According to r2SCAN on r2SCAN+rVV10 geometries, a surface Mo atom (bonded to 10 Mo; level with the surface's top heavy atom; one of 16 alike) of adsorbate-free Mo(110) has a Bader charge of Mo (ground state) of -0.06 e and a Bader charge of Mo (with the core hole, counting its charge) of -0.49 e.